LDA gives IrPdO4 (Cmmm) a DOS near EF (about ±0.4 eV) of 0.651 states/eV per atom and a largest single-site spin moment (m_max) of 0.000 Bohr magnetons.

r2SCAN gives Ba2Br5 (Ibam) a DOS near EF (about ±0.4 eV) of 0.195 states/eV per atom.

WC gives Sb2GaP3 (R3) a DOS near EF (about ±0.4 eV) of 0.352 states/eV per atom.

LDA predicts that TiMo3Si2C6 (P3m1) (uniaxially strained by +1.5% along [0001]) has a DOS near EF (about ±0.4 eV) of 0.442 states/eV per atom.